We ran PBEsol on rescaled r2SCAN geometries on an additional H atom in a-W2C (1 cell, minimum-energy site, neighbor distances d(W) = 1.88, 1.93, 2.00 Å, excl. ZPE) (remark: not checked against measurements; a learned potential made the glass) and found that its solution energy per atom at the energetically most favourable site, relative to H2(g) is -0.18 eV.

We ran r2SCAN ΔSCF on r2SCAN+rVV10 geometries on a C atom (bonded to 3 H and N; C-N 1.50 Å) of intact adsorbed Sn(NMe2)4 on clean β-Si3N4(0001) surface (coverage 0.67 × 10¹⁴ cm⁻²) (remark: its lab check passed, but had no case like this; the surface is metastable, as it has a lower form) and found that its C 1s BE (vs. E_vac of the adsorbate-free surface, one-point calibration to experiment) is 290.55 eV.

We ran transition-state theory on r2SCAN+rVV10 on the reaction C=C + NH3 → C(NH2)-CH of one molecule with one C=C bond in a-C:H with a hydrogen content of 36 at.% (simulation cell C96H54) (at one 1.35 Å bond picked for a low transition state and for a low product, with the attacked C bonded to 1 H and 2 C, and the double bond's other C to 1 H and 2 C at angles of 118° and 126° to the bond) (remark: not checked against measurements; the glass is a bond-switching model; no tunnelling or back reaction) and found that its log10 prefactor (s⁻¹, incl. ZPE term, 25 °C) is 12.8, its log10(k/s⁻¹) at 400 °C, with the molecule already next to the bond is -3.8, its log₁₀ k_eff (effective rate per bond in s⁻¹, equilibrium with 1 bar gas, 400 °C) is -7.1, its log10 prefactor (s⁻¹, incl. ZPE term, 400 °C) is 11.8, its log10(k/s⁻¹) at 900 °C, with the molecule already next to the bond is 2.5 and its log₁₀ k_eff (effective rate per bond in s⁻¹, equilibrium with 1 bar gas, 900 °C) is -1.8.

We ran r2SCAN on HSE06 geometries on a C_{Si}-Vac_{Si} pair in 3C-SiC (space group F-43m, #216) (3C polytype, charge -1, spin 3/2, about Cs symmetry, nucleus: Si with 4 C at 1.83 to 1.91 Å, 5.13 Å from the atom with the most spin) and found that its spin density integrated over the atom's Voronoi cell is 0.003 electrons.

When an F atom (bonded to Cl, and to Hf of the surface; F-Cl 1.93 Å, F-surface Hf 2.20 Å) of intact adsorbed ClF3 on bare monoclinic HfO2(-111) (coverage 0.76 per nm²) is calculated with r2SCAN on r2SCAN+rVV10 geometries (remark: at best metastable, as a reacted form is lower), the Bader charge on F in the ground state is -0.56 e.

When a Ga atom (bonded to 4 O; to 5 O without the defect; 3.09 Å from the defect) at an O vacancy holding one H (charge +1; as H on metal; the missing O was bonded to 1 Ga and 3 Zn; nearest metals Ga at 1.9 Å, Zn at 2.1 Å, Zn at 2.7 Å, Ga at 2.8 Å and Zn at 3.1 Å) in amorphous GaZnO_x (Ga/Zn = 1/1) is calculated with DFT (r2SCAN) (remark: not checked against measurements; a learned potential made the glass; without the cell's charged background, about 0.2 eV higher per unit of positive charge; with the core hole its sign may differ), the initial-state ΔBE(Ga 1s) vs. the Ga mean in the defect-free film is 0.04 eV and the Ga 1s binding energy shift in the initial-state approximation, relative to the same atom without the defect is 0.19 eV.

We ran PBEsol at r2SCAN's lattice on a Hf_{Al}-N_{O} pair in rhombohedral LaAlO3 (space group R-3c, #167) (C1-symmetric defect with net charge +2) and found that its length of the defect's N-O bond is 1.510 angstrom.

When a lone Pb ad-atom on Cu(110) is calculated with transition-state theory on RPBE with r2SCAN+rVV10's prefactor (remark: the same calculation in r2SCAN+rVV10 missed its lab check on barriers; the prefactor is assumed, and may be tenfold off), the site-exchange rate per path with a top-layer atom, 25 °C is 790000 s⁻¹, the site-exchange rate per path with a top-layer atom, 100 °C is 1.4e+07 s⁻¹, the site-exchange rate per path with a top-layer atom, 250 °C is 3.4e+08 s⁻¹ and the site-exchange rate per path with a top-layer atom, 400 °C is 2.1e+09 s⁻¹.

We ran G0W0@ωB97X-D3(BJ)//ωB97X-D3(BJ) on gaseous Sn(tBu)(NMe2)3 (name: (tert-butyl)tris(dimethylamido)tin) (remark: not checked against measurements) and found that its electron binding energy of occupied level 2, numbered downward from the highest with degenerate levels taken together is 8.6 eV, its electron binding energy of occupied level 3, numbered downward from the highest with degenerate levels taken together is 9.7 eV, its electron binding energy of occupied level 4, numbered downward from the highest with degenerate levels taken together is 10.9 eV, its electron binding energy of occupied level 5, numbered downward from the highest with degenerate levels taken together is 11.2 eV, its electron binding energy of occupied level 6, numbered downward from the highest with degenerate levels taken together is 12.0 eV and its electron binding energy of occupied level 7, numbered downward from the highest with degenerate levels taken together is 12.7 eV.

We ran rev-vdW-DF2 on COOH on CO/Ir(211) at a precoverage of 9.1 CO/nm² (lateral cell area: 1.09 nm²) (remark: this method missed its lab check on clean surfaces) and found that its reaction energy to form it from the gases H2O, CH4 and H2 is 1.41 eV and its ΔE_ads relative to the clean surface (positive = weaker adsorption) is 0.80 eV.

We ran PBEsol ΔSCF on r2SCAN geometries on an Al_{Ga}-Li_{i} pair in beta-Ga2O3 (charge +1, on the Ga site with 6 O at 1.94 to 2.07 Å, atom: O with 1 Li at 1.76 Å, 2 Ga at 1.90 to 2.00 Å and 1 Al at 1.92 Å, 1.8 Å from the defect) (remark: such values missed their lab check) and found that its O 1s XPS chemical shift vs. the equivalent site in the defect-free crystal is 0.64 eV and its O 1s core-level binding energy shift relative to the average over O sites in the perfect crystal is 0.42 eV.

When the gas-phase ion-pair formation e⁻ + NiMe2(cod) → NiMe2⁻ + cod⁺ + e⁻ (cod: 1,5-cyclooctadiene) is calculated with ωB97M-V//ωB97X-D3(BJ) (remark: not checked against measurements), the 0 K thermochemical threshold energy is 8.34 eV.

We ran DD-PBE0 on HSE06 geometries on Al on Hf's site next to N on O's site in HfZrO4 (space group Pc) (polar orthorhombic phase, Hf and Zr in alternate (001) planes, charge +1, spin 1/2, on the O site with 2 Hf and 1 Zr at a mean 2.11 Å, about C1 symmetry, nucleus: Zr with 7 O at 2.04 to 2.30 Å, 3.08 Å from the atom with the most spin) (remark: the isotropic part lacks core polarization) and found that its axial hyperfine parameter b of ⁹¹Zr (defined by A∥ = a + 2b) is -2.51 MHz.

When a C atom (bonded to 3 H and C) of intact adsorbed BuNH2 on F/a-SiO2 at 4.1 F atoms nm⁻² (coverage 0.69 × 10¹⁴ cm⁻²) is calculated with HSE06 ΔSCF on r2SCAN+rVV10 geometries (remark: its lab check passed, but had no case like this; one small patch, and a learned potential made the glass; the surface is metastable, as it has a lower form), the C 1s BE (vs. E_vac of the adsorbate-free surface, one-point calibration to experiment) is 290.79 eV.

We ran r2SCAN+rVV10 on a surface Cu atom (bonded to O, and to O of the adsorbate; 0.6 Å below the adsorbate-free surface's top heavy atom) beside intact adsorbed HCOOH on bare Cu2O(111) (coverage 0.81 per nm²) (remark: another termination may be more stable; the surface is metastable, as it has a lower form; partly dissociated, with a bond stretched by over 18%; includes a rearrangement of the slab) and found that its bond distance R(Cu–O) is 1.85 angstrom and its Cu–O(ads) bond length is 1.85 angstrom.

We ran ωB97M-V//ωB97X-D3(BJ) on the gas-phase ligand exchange CoCl2 + Zn(C2H5)2 → Co(C2H5)Cl + Zn(C2H5)Cl (remark: not checked against measurements) and found that its enthalpy of reaction at 298 K is 6.3 kJ mol⁻¹, its ΔGr at 1 bar and 100 °C is -0.7 kJ mol⁻¹, its ΔGr at 1 bar and 200 °C is -2.9 kJ mol⁻¹, its ΔGr at 1 bar and 300 °C is -5.2 kJ mol⁻¹ and its ΔGr at 1 bar and 400 °C is -7.4 kJ mol⁻¹.